Computed values

monoclinic SnZn5Ag6 (P2/m) was studied in r2SCAN meta-GGA, where its resistivity times mean free path along worst axis equals 12.2 ×10⁻¹⁶ Ω m².
K3AgMn2Cl8 (P-3m1) was studied in r²SCAN+U+rVV10, where its largest spin moment within a sphere equals 4.26 μB.
Within r2SCAN meta-GGA, hexagonal ZnSr2GeSi2 (P6_3/mmc) is found to have a mean interband ε2 from 800 to 2500 nm of 15.
rhombohedral In4ScLiS8 (R3m) was studied in r2SCAN meta-GGA, where its mean electron mass equals 0.19 m_e.
tetragonal Ga3Os (P4_2/mnm) was studied in r²SCAN shifted to the HSE06 gap, where its calculated onset above band gap equals 0.40 eV, its onset of direct absorption at 10 per μm equals 1.99 eV, its direct absorption at 589 nm equals 19 per μm and its efficiency of an ideal solar cell 0.5 μm thick by direct absorption equals 21.4 %.
hexagonal HgS (P6_3/m) was studied in r²SCAN+rVV10, where its field gradient Vzz (S) equals -6.65 ×10²¹ V/m², its field gradient's asymmetry (S) equals 0.49, its quadrupole coupling size (S) equals 11.2 MHz and its highest NQR line (S) equals 5.80 MHz.
monoclinic IrRh6Cr2 (C2/m) was studied in r2SCAN meta-GGA, where its energy of formation equals -0.10 eV/atom.
Within r2SCAN meta-GGA, orthorhombic HgNaAsO4 (Cmcm) is found to have a field gradient Vzz (Na) of -0.60 ×10²¹ V/m², a field gradient's asymmetry (Na) of 0.91, a quadrupole coupling size (Na) of 1.52 MHz, a highest NQR line (Na) of 0.858 MHz, a field gradient Vzz (As) of -5.75 ×10²¹ V/m² and a field gradient's asymmetry (As) of 0.97.
orthorhombic K2BO3H (Pnma) was studied in r2SCAN meta-GGA, where its hole mass (along a) equals 2.0 m_e.
Sr6NiPt (P-31c) was studied in r2SCAN meta-GGA, where its mean Bader basin volume (Sr) equals 35.0 Å³, its mean Bader basin volume (Ni) equals 64.1 Å³ and its mean Bader basin volume (Pt) equals 61.5 Å³.
orthorhombic SnLi2 (Cmcm) was studied in r2SCAN meta-GGA, where its permittivity at 633 nm (ε1) equals 5.3 and its permittivity at 633 nm (ε2) equals 21.
K4Zn2SnSi (Amm2) was studied in r2SCAN meta-GGA, where its electrons per atom (filled shells, K 3p) equals 6.0, its band centre from the valence band top (filled shells, K 3p) equals -15.33 eV, its electrons per atom (filled shells, Zn 3d) equals 10, its band centre from the valence band top (filled shells, Zn 3d) equals -7.20 eV, its electrons per atom (filled shells, Sn 5s) equals 1.7 and its band centre from the valence band top (filled shells, Sn 5s) equals -6.59 eV.